First-principles data

pair of neutral Cr and Fe atoms in vacuum, lowest state found, E(AB) − E(A) − E(B) by scalar-relativistic PBE0 (remark: not checked against measurements) => interaction potential at an internuclear distance of 0.5 Å 1072.8 eV, interaction potential at an internuclear distance of 0.6 Å 536.1 eV, interaction potential at an internuclear distance of 0.7 Å 284.9 eV, interaction potential at an internuclear distance of 0.8 Å 160.5 eV, interaction potential at an internuclear distance of 0.9 Å 92.51 eV, interaction potential at an internuclear distance of 1 Å 53.17 eV
pair of neutral Fe and Rh atoms in vacuum, lowest state found, E(AB) − E(A) − E(B) by scalar-relativistic CCSD(T) (remark: not checked against measurements; less sure, as one determinant describes the pair poorly) => interaction potential at an internuclear distance of 1.5 Å 6.820 eV, interaction potential at an internuclear distance of 1.8 Å -0.968 eV, interaction potential at an internuclear distance of 2 Å -2.026 eV
an isolated pair of neutral S and Br atoms, lowest electronic state found, relative to the separate atoms by scalar-relativistic LDA (remark: not checked against measurements) => interaction potential at an internuclear distance of 0.5 Å 1115.0 eV, interaction potential at an internuclear distance of 0.6 Å 617.9 eV, interaction potential at an internuclear distance of 0.7 Å 368.9 eV, interaction potential at an internuclear distance of 0.8 Å 235.7 eV, interaction potential at an internuclear distance of 0.9 Å 155.6 eV, interaction potential at an internuclear distance of 1 Å 102.9 eV
pair of neutral Br and Bi atoms in vacuum, lowest state found, E(AB) − E(A) − E(B) by scalar-relativistic LDA (remark: not checked against measurements) => interaction potential at an internuclear distance of 0.8 Å 665.3 eV, interaction potential at an internuclear distance of 0.9 Å 410.8 eV, interaction potential at an internuclear distance of 1 Å 259.0 eV
pair of neutral Ca and Ge atoms in vacuum, lowest state found, E(AB) − E(A) − E(B) by scalar-relativistic Hartree-Fock (remark: not checked against measurements) => interaction potential at an internuclear distance of 0.5 Å 1183.9 eV, interaction potential at an internuclear distance of 0.6 Å 642.8 eV, interaction potential at an internuclear distance of 0.7 Å 383.7 eV, interaction potential at an internuclear distance of 0.8 Å 246.8 eV, interaction potential at an internuclear distance of 0.9 Å 165.6 eV, interaction potential at an internuclear distance of 1 Å 111.8 eV
pair of neutral Sr and Ru atoms in vacuum, lowest state found, E(AB) − E(A) − E(B) by scalar-relativistic Hartree-Fock (remark: not checked against measurements; the basis may hold a barely bound electron too tightly) => interaction potential at an internuclear distance of 0.4 Å 4876.1 eV
pair of neutral Rb and Cd atoms in vacuum, lowest state found, E(AB) − E(A) − E(B) by scalar-relativistic r2SCAN (remark: not checked against measurements) => interaction potential at an internuclear distance of 0.3 Å 10575.8 eV, interaction potential at an internuclear distance of 0.35 Å 7201.8 eV, interaction potential at an internuclear distance of 0.4 Å 5093.2 eV, interaction potential at an internuclear distance of 0.45 Å 3584.6 eV, interaction potential at an internuclear distance of 0.5 Å 2596.8 eV, interaction potential at an internuclear distance of 0.6 Å 1478.3 eV
pair of neutral Mg and Ba atoms in vacuum, lowest state found, E(AB) − E(A) − E(B) by scalar-relativistic CCSD(T) (remark: not checked against measurements) => interaction potential at an internuclear distance of 0.2 Å 11542.8 eV, interaction potential at an internuclear distance of 0.25 Å 7130.8 eV, interaction potential at an internuclear distance of 0.3 Å 4751.3 eV, interaction potential at an internuclear distance of 0.35 Å 3282.8 eV, interaction potential at an internuclear distance of 0.4 Å 2312.5 eV, interaction potential at an internuclear distance of 0.5 Å 1249.5 eV
pair of neutral Li and Mo atoms in vacuum, lowest state found, E(AB) − E(A) − E(B) by scalar-relativistic LDA (remark: not checked against measurements) => interaction potential at an internuclear distance of 0.1 Å 8634.6 eV, interaction potential at an internuclear distance of 0.125 Å 5960.1 eV, interaction potential at an internuclear distance of 0.15 Å 4310.9 eV, interaction potential at an internuclear distance of 0.2 Å 2511.9 eV, interaction potential at an internuclear distance of 0.25 Å 1628.6 eV, interaction potential at an internuclear distance of 0.3 Å 1120.2 eV
pair of neutral He and Ne atoms in vacuum, lowest state found, E(AB) − E(A) − E(B) by scalar-relativistic CCSD(T) (remark: the same calculation in r2SCAN missed its lab check on noble gases' repulsion below 80 eV) => interaction potential at an internuclear distance of 0.25 Å 328.8 eV, interaction potential at an internuclear distance of 0.3 Å 217.7 eV, interaction potential at an internuclear distance of 0.35 Å 150.6 eV, interaction potential at an internuclear distance of 0.4 Å 108.7 eV, interaction potential at an internuclear distance of 0.45 Å 81.87 eV, interaction potential at an internuclear distance of 0.5 Å 64.30 eV
an isolated pair of neutral Se and Mo atoms, lowest electronic state found, relative to the separate atoms by scalar-relativistic Hartree-Fock (remark: not checked against measurements) => interaction potential at an internuclear distance of 0.7 Å 676.7 eV, interaction potential at an internuclear distance of 0.8 Å 419.6 eV, interaction potential at an internuclear distance of 0.9 Å 270.4 eV, interaction potential at an internuclear distance of 1 Å 176.9 eV, interaction potential at an internuclear distance of 1.1 Å 117.1 eV, interaction potential at an internuclear distance of 1.2 Å 77.51 eV
pair of neutral He and Cd atoms in vacuum, lowest state found, E(AB) − E(A) − E(B) by scalar-relativistic CCSD(T) (remark: not checked against measurements) => interaction potential at an internuclear distance of 0.7 Å 78.76 eV, interaction potential at an internuclear distance of 0.8 Å 50.78 eV, interaction potential at an internuclear distance of 0.9 Å 33.27 eV, interaction potential at an internuclear distance of 1 Å 21.99 eV, interaction potential at an internuclear distance of 1.1 Å 14.71 eV, interaction potential at an internuclear distance of 1.2 Å 10.01 eV
pair of neutral Ag and Pb atoms in vacuum, lowest state found, E(AB) − E(A) − E(B) by scalar-relativistic MP2 (remark: not checked against measurements) => interaction potential at an internuclear distance of 0.9 Å 516.5 eV, interaction potential at an internuclear distance of 1 Å 328.9 eV, interaction potential at an internuclear distance of 1.1 Å 214.1 eV
pair of neutral Mg and Mn atoms in vacuum, lowest state found, E(AB) − E(A) − E(B) by scalar-relativistic r2SCAN (remark: not checked against measurements) => interaction potential at an internuclear distance of 1.6 Å 6.303 eV, interaction potential at an internuclear distance of 1.8 Å 3.517 eV, interaction potential at an internuclear distance of 2 Å 1.764 eV, interaction potential at an internuclear distance of 2.2 Å 0.833 eV, interaction potential at an internuclear distance of 2.4 Å 0.396 eV, interaction potential at an internuclear distance of 2.6 Å 0.210 eV
pair of neutral H and C atoms in vacuum, lowest state found, E(AB) − E(A) − E(B) by scalar-relativistic r2SCAN (remark: not checked against measurements) => interaction potential at an internuclear distance of 0.25 Å 128.6 eV, interaction potential at an internuclear distance of 0.3 Å 89.52 eV, interaction potential at an internuclear distance of 0.35 Å 63.01 eV, interaction potential at an internuclear distance of 0.4 Å 44.41 eV, interaction potential at an internuclear distance of 0.45 Å 31.12 eV, interaction potential at an internuclear distance of 0.5 Å 21.49 eV
pair of neutral Sb and Xe atoms in vacuum, lowest state found, E(AB) − E(A) − E(B) by scalar-relativistic CCSD(T) (remark: not checked against measurements) => interaction potential at an internuclear distance of 0.8 Å 797.7 eV, interaction potential at an internuclear distance of 0.9 Å 510.5 eV, interaction potential at an internuclear distance of 1 Å 329.5 eV, interaction potential at an internuclear distance of 1.1 Å 217.7 eV, interaction potential at an internuclear distance of 1.2 Å 147.9 eV, interaction potential at an internuclear distance of 1.3 Å 102.9 eV
an isolated pair of neutral He and V atoms, lowest electronic state found, relative to the separate atoms by scalar-relativistic CCSD(T) (remark: not checked against measurements) => interaction potential at an internuclear distance of 2.2 Å 0.480 eV, interaction potential at an internuclear distance of 2.4 Å 0.321 eV
pair of neutral F and Ta atoms in vacuum, lowest state found, E(AB) − E(A) − E(B) by scalar-relativistic ωB97M-V (remark: not checked against measurements; lacks spin-orbit coupling, which matters here) => interaction potential at an internuclear distance of 1.4 Å 0.187 eV, interaction potential at an internuclear distance of 1.5 Å -3.195 eV
pair of neutral Mg and Zr atoms in vacuum, lowest state found, E(AB) − E(A) − E(B) by scalar-relativistic LDA (remark: not checked against measurements) => interaction potential at an internuclear distance of 0.2 Å 9034.6 eV, interaction potential at an internuclear distance of 0.25 Å 5596.5 eV, interaction potential at an internuclear distance of 0.3 Å 3642.6 eV, interaction potential at an internuclear distance of 0.35 Å 2490.7 eV, interaction potential at an internuclear distance of 0.4 Å 1780.0 eV, interaction potential at an internuclear distance of 0.45 Å 1313.8 eV
pair of neutral Ag and Bi atoms in vacuum, lowest state found, E(AB) − E(A) − E(B) by scalar-relativistic MP2 (remark: not checked against measurements; lacks spin-orbit coupling, which matters here) => interaction potential at an internuclear distance of 2 Å 2.251 eV, interaction potential at an internuclear distance of 2.2 Å -0.323 eV, interaction potential at an internuclear distance of 2.4 Å -1.262 eV
pair of neutral B and Y atoms in vacuum, lowest state found, E(AB) − E(A) − E(B) by scalar-relativistic LDA (remark: not checked against measurements) => interaction potential at an internuclear distance of 1.5 Å 1.361 eV, interaction potential at an internuclear distance of 1.6 Å -0.160 eV, interaction potential at an internuclear distance of 1.8 Å -1.733 eV, interaction potential at an internuclear distance of 2 Å -2.999 eV
pair of neutral Lu and Pt atoms in vacuum, lowest state found, E(AB) − E(A) − E(B) by scalar-relativistic ωB97M-V (remark: not checked against measurements; lacks spin-orbit coupling, which matters here) => interaction potential at an internuclear distance of 1.1 Å 167.6 eV, interaction potential at an internuclear distance of 1.2 Å 102.3 eV, interaction potential at an internuclear distance of 1.3 Å 62.21 eV, interaction potential at an internuclear distance of 1.4 Å 37.10 eV, interaction potential at an internuclear distance of 1.5 Å 21.31 eV, interaction potential at an internuclear distance of 1.6 Å 11.31 eV
an isolated pair of neutral V and Hf atoms, lowest electronic state found, relative to the separate atoms by scalar-relativistic MP2 (remark: not checked against measurements) => interaction potential at an internuclear distance of 0.35 Å 6142.8 eV, interaction potential at an internuclear distance of 0.4 Å 4172.7 eV, interaction potential at an internuclear distance of 0.45 Å 2892.9 eV, interaction potential at an internuclear distance of 0.5 Å 2057.8 eV, interaction potential at an internuclear distance of 0.6 Å 1109.7 eV, interaction potential at an internuclear distance of 0.7 Å 622.7 eV
an isolated pair of neutral He and Rb atoms, lowest electronic state found, relative to the separate atoms by scalar-relativistic CCSD(T) (remark: not checked against measurements) => interaction potential at an internuclear distance of 0.07 Å 8898.6 eV, interaction potential at an internuclear distance of 0.1 Å 5216.4 eV, interaction potential at an internuclear distance of 0.125 Å 3629.7 eV, interaction potential at an internuclear distance of 0.15 Å 2635.4 eV, interaction potential at an internuclear distance of 0.2 Å 1517.0 eV, interaction potential at an internuclear distance of 0.25 Å 960.7 eV